Simulation summary

## Zr3N (10-12) (space group P63/mmc)
r²SCAN results
work function: 3.67 eV

## Ca2Ir2O7 (110) (space group Fd-3m), slab: large
r²SCAN results
adsorption energy of H by r2SCAN: -2.986 eV